First-principles data

Q: What does r²SCAN-D4//ωB97X-D3(BJ) give for the gas-phase dissociative electron attachment e⁻ + GaCl2(NEtMe) → GaCl2⁻ + NEtMe (remark: not checked against measurements)?
A: The thermochemical threshold energy at 0 K is -0.07 eV.

Task: estimate the r2SCAN result for an O atom (bonded to 1 In, 2 Ga and 1 Zn; to 1 In and 2 Ga without the defect; 2.86 Å from the defect) at interstitial H (charge -1; as H on metal; nearest metals Ga at 1.5 Å, Ga at 3.2 Å and In at 4.0 Å) in reduced-density amorphous InGaZnO4 (ρ = 4.75 g cm⁻³) (remark: not checked against measurements; a learned potential made the glass; usually not the lowest form at this charge; without the cell's charged background, about 0.2 eV higher per unit of positive charge; with the core hole its sign may differ).
Answer: initial-state O 1s binding-energy shift (relative to its element's mean in the defect-free film) 0.65 eV and initial-state O 1s binding-energy shift (relative to the same atom without the defect) 0.14 eV

Task: estimate the DD-r²SCAN result for oxygen incorporated on the nitrogen sublattice in beta-silicon nitride (N site, CN = 3 (Si), d_avg = 1.73 Å, M = 1 μB (q = 0), 0 μB (q = -1)) (remark: one charge is never the lowest (negative U); such barriers missed their lab check, and real ones can be far lower).
Answer: classical capture barrier from the configuration-coordinate curves (electron capture at charge 0) 0.27 eV, Marcus capture barrier (electron capture at charge 0) 0.25 eV and Marcus capture barrier (hole capture at charge -1) 1.92 eV

Task: estimate the r²SCAN+rVV10 result for a bilayer of α-In2Se3 (fourfold side up) on α-In2Se3 (fourfold side down) in AbBcA AcBbA stacking (with -2% biaxial strain applied, stacking notation starts at the bottom, capitals mark anions) (remark: not checked against measurements; a layer's own planes slip at some shifts, so it may keep its form only by symmetry).
Answer: energy relative to AbBcA BaCcB stacking 90.01 meV per unit cell and interlayer spacing between the facing atomic planes 3.865 Å

Q: What does LAK + Boltzmann transport with a constant mean free path give for LiMg2Ga (Fm-3m) (r2SCAN structure) (remark: the same calculation in r2SCAN missed its lab check)?
A: The ordinary weak-field Hall coefficient at 295 K (negative if electron-like) is -0.325 ×10⁻¹⁰ m³/C.

Q: What does HSE06 (partly with r²SCAN force constants) + T-matrix and Boltzmann transport give for Sr on Al's site in α-Al2O3 (R-3c) (charge -1, Sr relaxed off the site, no free-carrier scattering, 1e20 defects/cm³) (remark: the same calculation in r2SCAN missed its lab check on dopants that give free carriers; the defect's scattering is probably a little low)?
A: The mean phonon-defect scattering rate (2 THz) is 1.5 ns⁻¹, the mean phonon-defect scattering rate (3 THz) is 20 ns⁻¹, the mean phonon-defect scattering rate (4 THz) is 170 ns⁻¹, the mean phonon-defect scattering rate (6 THz) is 150 ns⁻¹, the mean phonon-defect scattering rate (8 THz) is 150 ns⁻¹ and the mean phonon-defect scattering rate (12 THz) is 220 ns⁻¹.

Q: What does HSE06 give for phosphorus incorporated on the oxygen sublattice in m-hafnium oxide (charge +2, spin 1/2, on the O site with 3 Hf at a mean 2.08 Å, about C1 symmetry, nucleus: O with 3 Hf at 2.03 to 2.14 Å, 2.66 Å from the atom with the most spin) (remark: this charge is never the stable one)?
A: The principal ¹⁷O hyperfine value (smallest in size) is -6.90 MHz, the principal ¹⁷O hyperfine value (middle in size) is -7.06 MHz, the principal ¹⁷O hyperfine value (largest in size) is -24.9 MHz and the core-polarization part of the isotropic ¹⁷O hyperfine coupling is 4.74 MHz.

Q: What does PBEsol on rescaled r²SCAN geometries give for a free-standing 0.48 nm diameter [110] nanowire of WSi2 (I4/mmm) (6 atoms per repeat, as W2Si4) (remark: not checked against measurements; partly reconstructed from the ideal cut; run without spin, though it may be magnetic)?
A: The excess energy over the bulk crystal (0 K) is 1.695 eV/atom and the excess energy per nominal surface area (0 K) is 2.41 J/m².

Q: What does r²SCAN+rVV10 give for a shorted capacitor of tetragonal (P4mm) BaTiO3 (001) between Pt(001) electrodes (17 cation planes thick, ending in BaO, at -2% biaxial strain, fcc Pt strained to fit the film, abrupt single-domain model) (remark: the same calculation in HSE06 missed its lab check)?
A: The electron barrier (interface that the polarization points away from) is 0.43 eV, the electron barrier (interface that the polarization points toward) is 0.90 eV, the hole barrier (interface that the polarization points away from) is 1.86 eV and the hole barrier (interface that the polarization points toward) is 1.39 eV.

Q: What does r2SCAN give for oxygen interstitial near the heterointerface of an amorphous HfO2 film on amorphous SiO2 (host: amorphous SiO2, depth from interface 2: 0.7 Å, coordination at charge 0: 1 Hf + 1 Si, at charge -2: 2 Hf + 1 Si) (remark: one site in one model; shallow levels aren't counted; the defect moves or rebonds away from this site; its depth differs with its charge)?
A: The stable charge with the Fermi level at the VBM of amorphous HfO2 is 0.00 e and the stable charge with the Fermi level at the CBM of amorphous HfO2 is -2 e.

Q: What does ωB97M-V//ωB97X-D3(BJ) give for the gas-phase dissociation SiMe2I2⁻ → SiMeI2 + CH3⁻ (remark: not checked against measurements)?
A: The dissociation energy at 0 K is 4.52 eV.

Q: What does harmonic transition-state theory on rev-vdW-DF2 give for the reaction MoCl2* + H* → MoCl* + HCl* on the Mo(321) surface (remark: this method missed its lab check on barriers; the barrier may be far too high, as the path may not begin at the reactant's lowest pose; probably too high; only an estimate, as no saddle converged)?
A: The log10 of the forward rate constant in s⁻¹ (200 °C, per site at unit coverages) is -14.3, the log10 of the forward rate constant in s⁻¹ (300 °C, per site at unit coverages) is -9.1, the log10 of the forward rate constant in s⁻¹ (400 °C, per site at unit coverages) is -5.4 and the log10 of the backward rate constant in s⁻¹ (300 °C, per site at unit coverages) is 11.3.

Q: What does r²SCAN+rVV10 give for one Ag atom on free-standing graphene with a divacancy whose 4 rim atoms are replaced by N (where it lands, in a periodic sheet of 70 atoms)?
A: The work function (on the atom's side) is 3.97 eV.

Q: What does r²SCAN+rVV10 give for the etch step SOCl2(g) → Cl (on 3 Mo) + SOCl (near the surface, with no covalent bond to it) (SOCl2 breaking its S-Cl bond) on monolayer MoS2, with one top S in 16 missing (supercell cross-section 1.40 nm²) (remark: charges from the smooth valence density)?
A: The Bader charge of the reacting Mo atom at the transition state is 1.18 e and the Bader charge of the reacting Cl atom at the transition state is -0.41 e.

Task: estimate the LAK result for LuCoGe2 (No. 63) (at the r2SCAN equilibrium geometry, lattice constants ordered a < c < b).
Answer: product ρλ of resistivity and mean free path (constant mean free path, along a) 11.4 ×10⁻¹⁶ Ω m², product ρλ of resistivity and mean free path (constant mean free path, along b) 39.0 ×10⁻¹⁶ Ω m², product ρλ of resistivity and mean free path (constant mean free path, along c) 8.85 ×10⁻¹⁶ Ω m² and product ρλ of resistivity and mean free path (constant mean free path, from the conductivity's mean over directions) 13.2 ×10⁻¹⁶ Ω m²

Task: estimate the HSE06 ΔSCF on r²SCAN+rVV10 geometries result for a C atom (bonded to 2 H, C and Ru, and to Si of the surface) of intact adsorbed (2,4-dimethylpentadienyl)(ethylcyclopentadienyl)ruthenium on dried amorphous SiO2, with strained, exposed Si and 1.4 free OH per nm² (coverage 0.69 per nm²) (remark: not checked against measurements; one small patch, and a learned potential made the glass; the surface is metastable, as it has a lower form).
Answer: core-level C 1s binding-energy shift (relative to C bonded to 2 H, C and Ru in gaseous Ru(EtCp)(dmpd)) 1.92 eV